Computed values

Task: estimate the ωB97X-D3(BJ) result for gaseous Nb(O)H2 (name: dihydridooxoniobium).
Answer: Hirshfeld charge of the niobium atom 0.73 e, Hirshfeld charge of the oxygen atom -0.38 e, q$_{Hirshfeld}$ per H atom -0.18 e, net Hirshfeld spin population at the Nb site 1.00, net Hirshfeld spin population at the O site -0.02 and Hirshfeld ρ$_s$ per H atom 0.01

Task: estimate the ωB97X-D3(BJ) result for gaseous NbMe3⁺ (doublet, cation of: trimethylniobium).
Answer: Hirshfeld charge of the niobium atom 0.98 e, Hirshfeld charge on each CH3 ligand 0.01 e, net Hirshfeld spin population at the Nb site 0.95 and Hirshfeld spin population of each methyl group bound to the central atom 0.02

Task: estimate the ωB97X-D3(BJ) result for gaseous Nb(SH)5⁺ (doublet, rearranged, cation of: pentakis(sulfanyl)niobium).
Answer: Hirshfeld charge of the niobium atom 0.51 e and net Hirshfeld spin population at the Nb site 0.79

Q: What does ωB97X-D3(BJ) give for gaseous Nb(NtBu)H⁺ (doublet, cation of: (tert-butylimido)hydridoniobium)?
A: The Hirshfeld charge of the niobium atom is 1.09 e, the Hirshfeld (stockholder) charge of the t-BuN moiety is 0.04 e, the Hirshfeld partial charge on the terminal hydrogen bound to the central niobium is -0.13 e, the net Hirshfeld spin population at the Nb site is 1.06, the tert-butylimido Hirshfeld spin population is -0.08 and the spin population (Hirshfeld) of the terminal hydrogen attached to the central niobium is 0.02.

Task: estimate the ωB97X-D3(BJ) result for gaseous NbO(OH)3⁺ (doublet, cation of: trihydroxooxoniobium).
Answer: Hirshfeld charge of the niobium atom 1.23 e, Hirshfeld partial charge on the terminal oxygen bound to the central niobium -0.13 e, minimum Hirshfeld charge of any OH ligand -0.05 e, highest sum of O and H Hirshfeld charges within one hydroxo ligand -0.03 e, net Hirshfeld spin population at the Nb site 0.01 and spin population (Hirshfeld) of the terminal oxygen attached to the central niobium 0.92

Q: What does ωB97X-D3(BJ) give for gaseous NbO(NH2)3⁺ (doublet, cation of: triamidooxoniobium)?
A: The Hirshfeld charge of the niobium atom is 1.00 e, the Hirshfeld charge of the oxygen atom is -0.34 e, the lowest Hirshfeld charge on a single amido ligand is -0.01 e, the maximum Hirshfeld group charge q(NH2) of an individual amido ligand is 0.35 e, the net Hirshfeld spin population at the Nb site is -0.05 and the net Hirshfeld spin population at the O site is 0.00.

Task: estimate the ωB97X-D3(BJ) result for gaseous Nb(SiH3)F4⁻ (doublet, anion of: tetrafluoro(silyl)niobium).
Answer: Hirshfeld charge of the niobium atom 0.67 e, Hirshfeld charge of the silyl group -0.29 e, minimum Hirshfeld charge on a single F atom -0.39 e, max. Hirshfeld charge on one F atom -0.30 e, net Hirshfeld spin population at the Nb site 0.81 and spin population on the SiH3 fragment from Hirshfeld analysis 0.04

Task: estimate the ωB97X-D3(BJ) result for gaseous Nb(NtBu)H2⁺ (triplet, rearranged, cation of: (tert-butylimido)dihydridoniobium) (remark: a ground state's spin is unsure).
Answer: Hirshfeld charge of the niobium atom 0.87 e and net Hirshfeld spin population at the Nb site 1.88